When the band of the bend of OH bonded to Si (the 3rd highest in wavenumber of 3 such; 4 modes per cell) at the reacting site before the step O-H* + SiMe3Cl → O-SiMe3* + HCl on amorphous SiO2 with 4.1 OH per nm² (1.5 nm² cell) is calculated with rev-vdW-DF2 (remark: not checked against measurements; one small patch, and a learned potential made the glass), the infrared intensity (per cell, field normal to the surface) is 140 km/mol. We ran PBEsol on the band of the twist of SiH2 bonded to Ge and Si (mixed with the rock of SiH3 bonded to Si; wag of SiH2 bonded to Ge and Si; one mode per cell) at the reacting site after the step Si2H6(g) → Si2H5* + H* (at the two atoms of one dimer (bare Si and bare Ge)) on Si(001)-2×1 with adsorbed H on all spectator sites (2.4 nm² cell) (remark: not checked against measurements; the product may have lower forms) and found that its infrared intensity (per cell, field normal to the surface) is 5.2 km/mol. When the band of the bend of OH bonded to Mo (mixed with the Mo-O stretch of O bonded to Al and Mo; one mode per cell) at the reacting site after the step O-MoF5* + H2O → O-MoF4(OH)* + HF (earlier: MoF6 binds at O-H and loses F as HF) on hydroxyl-covered (0001) face of alpha-Al2O3 with 15.3 bridged OH groups/nm² (1.4 nm² cell) is calculated with PBEsol (remark: not checked against measurements; the product may have lower forms), the infrared intensity (per cell, field normal to the surface) is 0.4 km/mol. We ran rev-vdW-DF2 on the band of the symmetric N-H stretch of hydrogen-bonded NH2 bonded to Si (one mode per cell) at the reacting site before the step N-MoCl4* + NH3 → N-MoCl3(NH2)* + HCl (earlier: MoCl5 binds at N-H and loses Cl as HCl; one surface proton had also moved) on (0001)-oriented β-Si3N4 with 6.0 NH2 and 6.0 NH surface species per nm² (1.5 nm² cell) (remark: not checked against measurements) and found that its infrared intensity (per cell, field normal to the surface) is 14 km/mol.